When a H$_{\mathrm{i}}$ center in Ag$_2$GeHgSe$_3$Te (space group Cm, no. 8) is calculated with a hydrogen-like model (on r2SCAN+rVV10's band mass) (remark: a hydrogen-like estimate), the defect's donor level by HSE06, below the conduction-band bottom is 0.01 eV and the defect's deepest level by HSE06, from the nearer band edge is 0.01 eV. We ran GGA-PBEsol on murdochite-type MnNi$_6$O$_8$ (210) (remark: may be polar) and found that its surface energy is 1.3 J/m2.